Task: estimate the r2SCANh result for tetragonal Ag8Zn16Al7BO32 in I-42m.
Answer: net moment 0.00 μB/atom

Q: What does r2SCAN+rVV10 give for orthorhombic CuBi in Pmma?
A: The elongation of the equilibrium shape is 1.09, the flatness of the equilibrium shape is 2.8, the share of the equilibrium shape on its main form of face is 54 %, the mean surface energy of the equilibrium shape is 0.46 J/m², the formation energy of a 5 nm particle is 0.175 eV per atom and the sphericity of the equilibrium shape is 0.78.

Task: estimate the HSE06 result for monoclinic AlNbO4 in C2/m.
Answer: calculated band gap 4.67 eV

Q: What does r2SCAN give for orthorhombic Sc3InO2 in Pmmn?
A: The surface energy of the lowest termination of the easiest face is 1.06 J/m² and the work function of the lowest termination of the easiest face is 4.01 eV.

Q: What does r2SCAN give for the (110) surface of YZr2N3 in I4/mmm?
A: The adsorption energy of whole H2 in r2SCAN is -0.09 eV.

Q: What does r2SCAN give for monoclinic FeNi8 in C2/m?
A: The shear modulus is 106 GPa and the Young's modulus is 273 GPa.

Q: What does r2SCAN give for cubic W24Mo7Sn in Fm-3m?
A: The energy of formation is 0.05 eV/atom.

Q: What does HSE06 give for half-Heusler ZrRhSb?
A: The calculated band gap is 1.54 eV.

Task: estimate the rev-vdW-DF2 result for the (0001) surface of 2H-NbS2 in P63/mmc.
Answer: work function 6.29 eV

Q: What does r2SCANh give for monoclinic Mg16Ti7SiO32 in C2?
A: The calculated band gap is 4.92 eV.

Task: estimate the r2SCAN result for triclinic Li8NbO6 in P-1.
Answer: elongation of the equilibrium shape 1.18, flatness of the equilibrium shape 1.6, share of the equilibrium shape on its main form of face 42 % and mean surface energy of the equilibrium shape 0.697 J/m²

Task: estimate the HSE06 result for α-LiAlO2 in R-3m.
Answer: net moment 0.00 μB/atom